First-principles data

| Compound | Space group | Case | Theory | Result |
|---|---|---|---|---|
| Mo5As4 (110) | I4/m | 13.7 Å film | DFT (PBE) | mean distance to the nearest neighbour 2.536 Å; distance between the film's outermost nuclei 11.72 Å; shortest distance between two atoms 2.501 Å |
| FePd (10-10) | P6_3/mmc | 9.3 Å film | DFT (PBEsol) | mean distance to the nearest neighbour 2.561 Å; distance between the film's outermost nuclei 7.940 Å; shortest distance between two atoms 2.472 Å |
| CuNiTe2 | P-3m1 | (10-10) surface, 10.8 Å film | DFT (PBE) | mean distance to the nearest neighbour 2.615 Å; distance between the film's outermost nuclei 9.486 Å; shortest distance between two atoms 2.560 Å |
| ZrTe2 | P-3m1 | sheet, 1 layer | PBE+D3(BJ) | mean distance to the nearest neighbour 2.892 Å; height between the outermost atoms 3.650 Å; lattice constant a 3.886 Å |
| ScVAs2Br2 | Pm | sheet, 1 layer | PBE+D3(BJ) | mean distance to the nearest neighbour 2.502 Å; height between the outermost atoms 3.404 Å; lattice constant a 3.554 Å; lattice constant b 6.336 Å |
| Cd2HgSeTe2 (11-20) | P3m1 | 6.8 Å film | DFT (r2SCAN) | mean distance to the nearest neighbour 2.708 Å; distance between the film's outermost nuclei 5.056 Å; shortest distance between two atoms 2.601 Å |
| WMo3 (0001) | R-3m | 5.5 Å film | DFT (PBE) | mean distance to the nearest neighbour 2.535 Å; distance between the film's outermost nuclei 3.974 Å; shortest distance between two atoms 2.513 Å |
| K2BrI (110) | P4/mmm | 8.9 Å film | DFT (PBE) | mean distance to the nearest neighbour 3.503 Å; distance between the film's outermost nuclei 6.424 Å; shortest distance between two atoms 3.409 Å |
| Ga2TeSe | P3m1 | two-dimensional (2D) nanosheet, 4 layers | PBE+D3(BJ) | mean distance to the nearest neighbour 2.513 Å; height between the outermost atoms 29.16 Å; mean spacing of the layers 8.086 Å |
| SnSi2 (100) | I4/mmm | 6.7 Å film | DFT (PBEsol) | mean distance to the nearest neighbour 2.603 Å; distance between the film's outermost nuclei 6.246 Å; shortest distance between two atoms 2.441 Å |
| PdNi (001) | C2/m | 8.6 Å film | DFT (PBEsol) | mean distance to the nearest neighbour 2.494 Å; distance between the film's outermost nuclei 7.139 Å; shortest distance between two atoms 2.454 Å |
| Ti2NbN3 (001) | I4/mmm | 12.8 Å film | DFT (PBEsol) | mean distance to the nearest neighbour 2.069 Å; distance between the film's outermost nuclei 10.81 Å; shortest distance between two atoms 1.990 Å |
| TaW | Cmmm | (100) surface, 6.5 Å film | DFT (PBE) | mean distance to the nearest neighbour 2.664 Å; distance between the film's outermost nuclei 4.726 Å; shortest distance between two atoms 2.652 Å |
| CaAl2Si2 | P-3m1 | (11-20) surface, 4.2 Å film | DFT (PBE) | mean distance to the nearest neighbour 2.576 Å; distance between the film's outermost nuclei 2.445 Å; shortest distance between two atoms 2.473 Å |
| TaNbCTe (100) | Imm2 | 6.4 Å film | DFT (PBE) | mean distance to the nearest neighbour 2.188 Å; distance between the film's outermost nuclei 4.919 Å; shortest distance between two atoms 1.590 Å |
| Mo6C5 (110) | C2/m | 13.3 Å film | DFT (PBE) | mean distance to the nearest neighbour 2.047 Å; distance between the film's outermost nuclei 12.06 Å; shortest distance between two atoms 1.959 Å |
| NiTi | P21/m | (010) surface, 9.9 Å film | DFT (PBEsol) | mean distance to the nearest neighbour 2.444 Å; distance between the film's outermost nuclei 7.810 Å; shortest distance between two atoms 2.427 Å |
| Cd3Hg2Te5 (100) | I-4m2 | 4.6 Å film | DFT (PBEsol) | mean distance to the nearest neighbour 2.748 Å; distance between the film's outermost nuclei 2.918 Å; shortest distance between two atoms 2.745 Å |
| zincblende MgSe (110) | - | 6.3 Å film | DFT (PBEsol) | mean distance to the nearest neighbour 2.518 Å; distance between the film's outermost nuclei 4.452 Å; shortest distance between two atoms 2.497 Å |
| YNiAl (10-10) | P-62m | 12.1 Å film | DFT (PBE) | mean distance to the nearest neighbour 2.645 Å; distance between the film's outermost nuclei 10.77 Å; shortest distance between two atoms 2.521 Å |
| LiCa4GaAs4 (010) | Cm | 6.4 Å film | DFT (PBE) | mean distance to the nearest neighbour 2.658 Å; distance between the film's outermost nuclei 5.457 Å; shortest distance between two atoms 2.355 Å |
| HfSiC2 (11-20) | P3m1 | 8.3 Å film | DFT-LDA | mean distance to the nearest neighbour 1.900 Å; distance between the film's outermost nuclei 7.017 Å; shortest distance between two atoms 1.778 Å |
| Ba2BiTaO6 (010) | C2/m | 9.1 Å film | DFT (r2SCAN) | mean distance to the nearest neighbour 2.143 Å; distance between the film's outermost nuclei 8.465 Å; shortest distance between two atoms 1.872 Å |
| Ca4PAsI2 | C2/m | (010) surface, 8.7 Å film | DFT (PBE) | mean distance to the nearest neighbour 2.903 Å; distance between the film's outermost nuclei 6.672 Å; shortest distance between two atoms 2.719 Å |